Simulation summary

According to DFT-PBEsol, rhombohedral Bi1 Li2 Nb1 O6 [R3] (+3% (0001) biaxial strain) has an a of 5.506 Å, a unit cell dimension c of 14.16 Å, a mass density of 5.518 g/cc, a mean NN distance of 2.042 Å, a distance from niobium to the closest atom in its first coordination shell of 1.915 Å and a d_max from Nb to its first coordination shell of 2.128 Å.